First-principles data

At the BEEF-vdW level, a neutral Mg monovacancy in orthorhombic Mg2 Pd1 Sr1 in Cmcm, No. 63 (periodic cell with 32 atoms) shows a density of states N(E) averaged over approximately E_F ± 0.4 eV of 0.544 states/eV per atom.
At the MACE-MPA-0 (machine-learned potential) level, tetragonal Mn6 Nb3 Ta1 Ti2 in I4mm, No. 107 shows a volume per atom of 14 Å3/atom.
At the rev-vdW-DF2 level, orthorhombic P3 S6 Sb1 in Pmc2_1, No. 26 shows a volume per atom of 21 Å3/atom.
At the DFT (PBEsol) level, Mn2As2O7 in C2/m (remark: not the ground state; doubtful: the result may have an error that comes from the set-up or the analysis) shows a maximum spin magnetic moment on a single atom of 4.253 Bohr magnetons.
At the DFT (PBEsol) level, neutral antisite Sc on the Ga sublattice (10-fold site) in tetragonal Ga7 Pt2 Sc1 in I4/mmm, No. 139 (periodic cell with 30 atoms) shows a density of states N(E) averaged over approximately E_F ± 0.4 eV of 0.288 states/eV per atom.
At the DFT (LDA) level, the (11-20) rhombohedral ordered PbSe0.5Te0.5 surface in R3m, No. 160 (d_slab = 8.7 Å) shows an electron affinity (EA) of 3.8 eV.
According to DFT (PBEsol), the (100) orthorhombic As2 Ni1 Rb2 surface in Cmcm, No. 63 (d_slab = 6.8 Å) has an electron affinity (EA) of 1.4 eV.
At the hybrid DFT (HSE06) level, Cd substituting for Cu (next to 2 Co, 6 Cu and 6 Ti) in Ti4CoCu3 in P4mm (1 in 12) shows a density of states N(E) averaged over approximately E_F ± 0.4 eV of 0.508 states/eV per atom.
At the DFT (r2SCAN) level, the (110) cubic Mn2FeGa surface (d_slab = 8.0 Å) (remark: doubtful) shows a vacuum work function of 4.6 eV.
According to r2SCAN+rVV10, an Al-on-Ge substitution in orthorhombic Ga2 Ge1 Na2 Se6 in Fdd2, No. 43 (1 out of 4) has a ΔE_sub of -0.7 eV.
According to DFT (PBEsol), hexagonal Au2 In1 Sn3 in P-6m2, No. 187 has a density of states N(E) averaged over approximately E_F ± 0.4 eV of 0.451 states/eV per atom.
According to DFT (LDA), the (010) surface of HfTiNi2 in P21/m (4.0 Å film) has a vacuum work function of 4.4 eV.
At the hybrid DFT (HSE06) level, a neutral Se monovacancy (site 5 of 5) in trigonal ordered CdSe0.625Te0.375 in P3m1, No. 156 (48-atom supercell, elemental reference states) (remark: doubtful: it includes the strain energy of another functional's geometry) shows an energy of formation of 3.2 eV.
According to DFT (r2SCAN), the (100) surface of TiBi4 in P4/mcc (13.9 Å film) has a vacuum work function of 4.4 eV.
According to hybrid DFT (HSE06), a Ti-on-W substitution (site 1 of 2) in hexagonal ordered W0.8Mo0.2C in P-6m2, No. 187 (1 out of 16) has a density of states N(E) averaged over approximately E_F ± 0.4 eV of 0.183 states/eV per atom.
At the vdW-DF2 level, the (010) monoclinic Cu2 Ni1 Sn4 surface in C2/m, No. 12 (d_slab = 6.2 Å) shows a calculated band gap E_g of 0.0 eV.
According to DFT (PBEsol), the (100) monoclinic ordered Ga0.7Al0.3 surface in C2/m, No. 12 (d_slab = 22.2 Å) has a mean nearest-neighbour (NN) spacing of 2.786 Å, a separation of the film's two opposite outermost atomic planes of 20.53 Å and a shortest nearest-neighbor distance of 2.741 Å.
At the MS-PBEl level, tetragonal As2 Fe4 Y1 in P4_2/mnm, No. 136 shows a magnetic moment of 1.1 μB/atom.
At the hybrid DFT (HSE06) level, MnSbSe2Br in Pnma (remark: not the ground state) shows a magnetic moment of 1.0 μB/atom.
At the DFT (r2SCAN) level, the (11-20) surface of V4ZnGeC2 in P-6m2 (4.4 Å film) shows a vacuum work function of 4.1 eV.
According to hybrid DFT (HSE06), a neutral K-on-Ca antisite in K2CaSnO4 in P2/m (32-atom cell, from the pure elements) (remark: doubtful: it includes the strain energy of another functional's geometry) has an energy of formation of 6.5 eV.
According to DFT (PBEsol), the (100) tetragonal Cu1 In1 Pd2 surface in I4/mmm, No. 139 (d_slab = 8.1 Å) has a surface formation energy of 1.6 J m⁻².
According to TM, Sc3Ru2Ga in P4/mmm has a volume per atom of 17 Å3/atom.
According to DFT (r2SCAN), a (100) slab of Ca1 Mg1 Sb2 (film thickness ca. 9 Å, Miller indices {100} in the underlying tetragonal lattice, Zn substitution at the outermost Mg positions) has a calculated band gap E_g of 0.3 eV.